Simulation summary

At the HSE06 on r2SCAN geometries level, an O atom (neighbours Ga at 1.87 Å (which has 5 O), Zn at 2.03 Å (4 O), In at 2.13 Å (5 O); 3.3 Å from the defect) at an O vacancy (charge +1; the missing O was bonded to 3 In and 1 Zn; nearest metals In at 2.1 Å, In at 2.3 Å, In at 2.4 Å, Zn at 2.4 Å and Zn at 3.0 Å) in glassy InGaZnO4 (remark: not checked against measurements; a learned potential made the glass; it may ionize in a larger cell; this form is never the stable one in HSE06) shows an A_iso(¹⁷O) of -42.8 MHz, a smallest-magnitude ¹⁷O A-tensor principal component of -31.3 MHz, a ¹⁷O hyperfine tensor eigenvalue of second-largest magnitude of -31.4 MHz and a ¹⁷O HFC tensor principal value of greatest magnitude of -65.7 MHz.
According to ωB97M-V//r2SCAN+rVV10, the reaction [C6H4N3]* + Ru(EtCp)2 → EtCp* + [C6H4N3]Ru(EtCp) (Ru(EtCp)2 = bis(ethylcyclopentadienyl)ruthenium) at a full inhibitor layer of benzotriazole (bound by benzotriazole + OH* → C6H4N3* + H2O; 2.1 per nm²), less one molecule per cell, on non-crystalline SiO2 with 4.1 surface OH groups per square nanometer (1.45 nm² cell) (remark: not checked against measurements; one patch of a glass that a learned potential made; the reference layer relaxed to a lower form; the separated products may be too high; the slab has a lower form) has a reaction energy from the separated reactants to the separated products of 2.80 eV.
According to r2SCAN+rVV10, the reaction Hf(tfac)4* + 4 H* (on O) → Hf vacancy holding 4 H + Hf(tfac)4(g) (tfac = trifluoroacetylacetonate) at a top Hf atom (originally bonded to 5 O) on bare amorphous HfO2 (1.19 nm² cell) (remark: not checked against measurements; a state may be metastable; crowded by its periodic images; one patch of a glass that a learned potential made) has an E_des of the etch product of 2.62 eV.